DFT results

KScS4 (P4/nbm, tetragonal)
functional: r²SCAN with spin–orbit coupling
VB spin splitting: 0.00 meV
valence-band spin-splitting coefficient α: 0.00 eV Å
conduction-band spin splitting Δ_c: 0.00 meV
linear spin-splitting coefficient of the conduction band: 0.00 eV Å

C10H15N5O2 (P-1, triclinic)
functional: r²SCAN with spin–orbit coupling
VB spin splitting: 0.00 meV
valence-band spin-splitting coefficient α: 0.00 eV Å
conduction-band spin splitting Δ_c: 0.00 meV
linear spin-splitting coefficient of the conduction band: 0.00 eV Å

AgGaAt4 (I-4, tetragonal)
functional: r²SCAN with spin–orbit coupling
VB spin splitting: 5 meV
valence-band spin-splitting coefficient α: 0.22 eV Å
conduction-band spin splitting Δ_c: 17 meV
linear spin-splitting coefficient of the conduction band: 0.62 eV Å

ordered Cs1.5K0.5Se (P-4m2, tetragonal)
functional: r²SCAN with spin–orbit coupling
VB spin splitting: 0.00 meV
conduction-band spin splitting Δ_c: 0.00 meV

MgSe2O5 (Pbcn, orthorhombic)
functional: r²SCAN with spin–orbit coupling
VB spin splitting: 0.00 meV
valence-band spin-splitting coefficient α: 0.00 eV Å
conduction-band spin splitting Δ_c: 0.00 meV
linear spin-splitting coefficient of the conduction band: 0.00 eV Å

SrAl2SnS6 (C2/c, monoclinic)
functional: r²SCAN with spin–orbit coupling
VB spin splitting: 0.00 meV
valence-band spin-splitting coefficient α: 0.00 eV Å
conduction-band spin splitting Δ_c: 0.00 meV
linear spin-splitting coefficient of the conduction band: 0.00 eV Å

KAlB14 (Imma, orthorhombic)
functional: r²SCAN with spin–orbit coupling
VB spin splitting: 0.00 meV
valence-band spin-splitting coefficient α: 0.00 eV Å
conduction-band spin splitting Δ_c: 0.00 meV
linear spin-splitting coefficient of the conduction band: 0.00 eV Å

cubic K2TeBr6 (Fm-3m)
functional: r²SCAN with spin–orbit coupling
VB spin splitting: 0.00 meV
valence-band spin-splitting coefficient α: 0.00 eV Å
conduction-band spin splitting Δ_c: 0.00 meV
linear spin-splitting coefficient of the conduction band: 0.00 eV Å